Computed values

HISS run on N3≡Ga• dangling bond near the SiO₂/GaN polar-face interfaces, 0.7 Å into the GaN from interface 1, the Ga face, (0001), of GaN against SiO2, total charge 0, reaction: among the atoms of Ga-F + H2O, a step that breaks Ga-F, Ga-O and Ga-O and forms Ga-O, Ga-O and Ga-F (remark: one path at one site in one model; not checked against measurements) finished: E_rel of the initial state (ref. charge-neutral passivated site alone and free H₂O) = -0.09 eV, final-state energy relative to the isolated neutral passivated site and gas-phase H₂O = -1.59 eV